DFT results

ωB97M-V//ωB97X-D3(BJ) run on encounter complex for gas-phase conversion of SiF(CH3)3 and Al(CH3)3 into Si(CH3)4 and Al(CH3)2F by ligand exchange, in the singlet electronic state (remark: not checked against measurements) finished: enthalpy at 298 K relative to the separated reactants = -51.5 kJ/mol
PW6B95-D3(BJ)//ωB97X-D3(BJ) run on product complex of the gas-phase ligand exchange Rh(Me-amd)(CO)2 + SiH2Cl2 → RhCl(CO)2 + SiH2ClN(C(CH3)(NCH3))(CH3), singlet; Me-amd: N,N'-dimethylacetamidinate (remark: not checked against measurements) finished: enthalpy at 298 K relative to the separated reactants = -78.1 kJ/mol
PW6B95-D3(BJ)//ωB97X-D3(BJ) run on pre-reactive complex in the gas-phase reaction of InCl3 with (CH3)3CNH2 forming In((CH3)3CNH)Cl2 and HCl, in the singlet electronic state (remark: not checked against measurements) finished: enthalpy at 298 K relative to the separated reactants = -135.2 kJ/mol
ωB97M-V//ωB97X-D3(BJ) (ωB97X-V for some structures) run on RuO(OH)F3···H2O precursor complex on the gas-phase protolysis pathway to RuO(OH)2F2 + HF, in the singlet electronic state (remark: not checked against measurements) finished: enthalpy at 298 K relative to the separated reactants = -40.8 kJ/mol
PW6B95-D3(BJ)//ωB97X-D3(BJ) run on encounter complex for gas-phase conversion of SnH2(CH3)2 and BH3 into SnH3(CH3) and BH2CH3 by ligand exchange, in the singlet electronic state (remark: not checked against measurements) finished: enthalpy at 298 K relative to the separated reactants = -76.9 kJ/mol
r2SCAN-D4//ωB97X-D3(BJ) run on the reactant complex of the gas-phase insertion SiH(N(CH3)2)3 + GeH2 → CH3N(CH3)Si(GeH3)(N(CH3)2)N(CH3)CH3, singlet (remark: not checked against measurements) finished: enthalpy at 298 K relative to the separated reactants = -106.9 kJ/mol
ωB97M-V//ωB97X-D3(BJ) run on pre-reactive complex in the gas-phase reaction of ZrF4 with HN(CH3)2 forming Zr(N(CH3)2)F3 and HF, in the singlet electronic state (remark: not checked against measurements) finished: enthalpy at 298 K relative to the separated reactants = -111.4 kJ/mol
ωB97M-V//ωB97X-D3(BJ) run on product complex for the gas-phase ligand-exchange reaction IrH2F4 + AlH3 → IrH3F3 + AlH2F, multiplicity: doublet (remark: not checked against measurements; a species has a lower, rearranged form; strong spin-orbit coupling is left out) finished: enthalpy at 298 K relative to the separated reactants = -521.2 kJ/mol
r2SCAN-D4//ωB97X-D3(BJ) run on VCl4···SiH3N(CH3)2 reactant complex on the gas-phase ligand-exchange pathway to V(N(CH3)2)Cl3 + SiH3Cl, multiplicity: doublet (remark: not checked against measurements) finished: enthalpy at 298 K relative to the separated reactants = -40.1 kJ/mol
ωB97M-V//ωB97X-D3(BJ) run on Sn(CH3)3F···HF precursor complex on the gas-phase protolysis pathway to Sn(CH3)2F2 + CH4, in the singlet electronic state (remark: not checked against measurements) finished: enthalpy at 298 K relative to the separated reactants = -42.1 kJ/mol
PW6B95-D3(BJ)//ωB97X-D3(BJ) run on AlH(CH3)2···CH3SH precursor complex on the gas-phase protolysis pathway to Al(CH3S)(CH3)2 + H2, in the singlet electronic state (remark: not checked against measurements) finished: enthalpy at 298 K relative to the separated reactants = -62.4 kJ/mol
r2SCAN-D4//ωB97X-D3(BJ) run on reactant complex of the gas-phase ligand exchange Ru(CH2CHCH2)2(cod) + Al(CH3)3 → Ru(CH2CHCH2)(CH3)(cod) + Al(CH2CHCH2)(CH3)2, singlet; cod: 1,5-cyclooctadiene (remark: not checked against measurements) finished: enthalpy at 298 K relative to the separated reactants = -34.1 kJ/mol
ωB97M-V//ωB97X-D3(BJ) run on product complex of the gas-phase silylation Ta((CH3)3CN)(N(CH3)2)3 + SiHCl3 → Ta((CH3)3CN)(N(CH3)2)2(SiCl3) + HN(CH3)2, in the singlet electronic state (remark: not checked against measurements) finished: enthalpy at 298 K relative to the separated reactants = -43.8 kJ/mol
PBE0-D3(BJ)//ωB97X-D3(BJ) run on entrance-channel complex between Ir(acac)(CO) and HBr on the gas-phase oxidative-addition path to IrH(acac)Br(CO), singlet; acac: acetylacetonate (remark: not checked against measurements) finished: enthalpy at 298 K relative to the separated reactants = -108.6 kJ/mol
r2SCAN-D4//ωB97X-D3(BJ) run on encounter complex for gas-phase conversion of Hf(CH3)Cl3 and Al(CH3)3 into Hf(CH3)2Cl2 and Al(CH3)2Cl by ligand exchange, in the singlet electronic state (remark: not checked against measurements) finished: enthalpy at 298 K relative to the separated reactants = -78.5 kJ/mol
r2SCAN-D4//ωB97X-D3(BJ) run on encounter complex for gas-phase conversion of Al(CH3)2Cl and SnCl4 into Al(CH3)Cl2 and Sn(CH3)Cl3 by ligand exchange, in the singlet electronic state (remark: not checked against measurements) finished: enthalpy at 298 K relative to the separated reactants = -40.2 kJ/mol
ωB97M-V//ωB97X-D3(BJ) run on product complex of the gas-phase protolysis Pt(CH3)3Cp + HI → Pt(CH3)3I + CpH, in the singlet electronic state (remark: not checked against measurements) finished: enthalpy at 298 K relative to the separated reactants = -52.0 kJ/mol
PW6B95-D3(BJ)//ωB97X-D3(BJ) run on the reactant complex of the gas-phase abstraction Ru(CH2CHCH2)2(cod) + H → Ru(cyclo[CH2CH2CHCHCH2CHCHCH])(CH2CHCH2)2 + H2, doublet; cod: 1,5-cyclooctadiene (remark: not checked against measurements) finished: enthalpy at 298 K relative to the separated reactants = -63.9 kJ/mol
PBE0-D3(BJ)//ωB97X-D3(BJ) run on intermediate species in the vapor-phase ligand exchange of WH(O)Cl3 with BH3 producing WH2(O)Cl2 and BH2Cl, singlet state, after bond formation but before bond cleavage (remark: not checked against measurements) finished: enthalpy at 298 K relative to the separated reactants = -76.1 kJ/mol
ωB97M-V//ωB97X-D3(BJ) run on the reactant complex of the gas-phase protolysis Al(C2H5)(NH2)2 + NH3 → Al(NH2)3 + C2H6, singlet (remark: not checked against measurements) finished: enthalpy at 298 K relative to the separated reactants = -77.2 kJ/mol
PW6B95-D3(BJ)//ωB97X-D3(BJ) run on oxidative-addition intermediate in the homogeneous gas reaction between RhH(PF3)3 and H2 that produces RhH3(PF3)3, singlet state, after bond formation but before bond cleavage (remark: not checked against measurements) finished: enthalpy at 298 K relative to the separated reactants = -21.7 kJ/mol
PW6B95-D3(BJ)//ωB97X-D3(BJ) run on an intermediate of the gas-phase ligand exchange MoI4 + Zn(C2H5)2 → Mo(C2H5)I3 + Zn(C2H5)I, triplet, with both the old and the new bonds, off the path (remark: not checked against measurements) finished: enthalpy at 298 K relative to the separated reactants = -43.6 kJ/mol
ωB97M-V//ωB97X-D3(BJ) run on TiCl4···CH3SH precursor complex on the gas-phase protolysis pathway to Ti(CH3S)Cl3 + HCl, in the singlet electronic state (remark: not checked against measurements) finished: enthalpy at 298 K relative to the separated reactants = -29.4 kJ/mol
PBE0-D3(BJ)//ωB97X-D3(BJ) run on product complex of the gas-phase ligand exchange SiH(CH3)2(N(CH3)2) + Al(CH3)3 → Si(CH3)3(N(CH3)2) + AlH(CH3)2, in the singlet electronic state (remark: not checked against measurements) finished: enthalpy at 298 K relative to the separated reactants = -110.4 kJ/mol
PBE0-D3(BJ)//ωB97X-D3(BJ) run on reactant complex of the gas-phase ligand exchange Ru(Me-amd)2(CO)2 + AlCl3 → Ru(Me-amd)Cl(CO)2 + Al(Me-amd)Cl2, singlet; Me-amd: N,N'-dimethylacetamidinate (remark: not checked against measurements) finished: enthalpy at 298 K relative to the separated reactants = -170.9 kJ/mol
PBE0-D3(BJ)//ωB97X-D3(BJ) run on product complex of the gas-phase abstraction Mo((CH3)3CN)2Cl2 + CH3 → Mo((CH3)3CN)2Cl + CH3Cl, multiplicity: doublet (remark: not checked against measurements) finished: enthalpy at 298 K relative to the separated reactants = 17.0 kJ/mol
ωB97M-V//ωB97X-D3(BJ) run on encounter complex for gas-phase conversion of Al(CH3)2Cl and SiH(CH3)3 into AlH(CH3)2 and SiCl(CH3)3 by ligand exchange, in the singlet electronic state (remark: not checked against measurements) finished: enthalpy at 298 K relative to the separated reactants = -37.9 kJ/mol
r2SCAN-D4//ωB97X-D3(BJ) run on reactant complex of the gas-phase oxidative addition Rh(MeCp) + CH4 → RhH(MeCp)(CH3), spin triplet (remark: not checked against measurements) finished: enthalpy at 298 K relative to the separated reactants = -57.9 kJ/mol
r2SCAN-D4//ωB97X-D3(BJ) run on product complex of the gas-phase protolysis Ru(CH2CHCH2)2(cod) + CH3OH → Ru(CH2CHCH2)(CH3O)(cod) + CH3CHCH2, singlet; cod: 1,5-cyclooctadiene (remark: not checked against measurements) finished: enthalpy at 298 K relative to the separated reactants = 26.5 kJ/mol
PW6B95-D3(BJ)//ωB97X-D3(BJ) run on AlCl3···CH3SH precursor complex on the gas-phase protolysis pathway to Al(CH3S)Cl2 + HCl, in the singlet electronic state (remark: not checked against measurements) finished: enthalpy at 298 K relative to the separated reactants = -100.4 kJ/mol
ωB97M-V//ωB97X-D3(BJ) run on the product complex of the gas-phase protolysis Ru(Me-amd)2(CO)2 + (CH3)2NNH2 → Ru(CH3N(CH3)NH)(Me-amd)(CO)2 + HMe-amd, singlet; HMe-amd: N,N'-dimethylacetamidine, Me-amd: N,N'-dimethylacetamidinate (remark: not checked against measurements) finished: enthalpy at 298 K relative to the separated reactants = -31.2 kJ/mol
PBE0-D3(BJ)//ωB97X-D3(BJ) run on WOF4···HCOOH reactant complex on the gas-phase addition pathway to W(HCOO)(OH)F4, in the singlet electronic state (remark: not checked against measurements) finished: enthalpy at 298 K relative to the separated reactants = -53.1 kJ/mol